DFT results

Calculations on Zn2Ti in Fd-3m, no. 227 (relaxed from the R32 structure) with DFT (PBE) yield a density of states within about 0.4 eV of the Fermi energy of 0.678 states/eV per atom, a spin polarization P close to the Fermi level of -12.81 % and a maximum local spin moment of 0.689 Bohr magnetons.
With PBE+D3(BJ), we obtain for WMoTe4 in Pm (-2% biaxial strain in the (001) plane) a density of states within about 0.4 eV of the Fermi energy of 0.314 states/eV per atom, a total energy per atom referenced to zero strain of 8.262 meV per atom and an average of the two in-plane principal stresses (tension taken as positive) of -2.776 GPa.